DFT results

Within r²SCAN+rVV10, BiPd2Ca2 (Immm) is found to have a volume of 23.1 Å³/atom.
GaNi15Cr4 (I4/m) was studied in r2SCAN, where its volume equals 11.0 Å³/atom.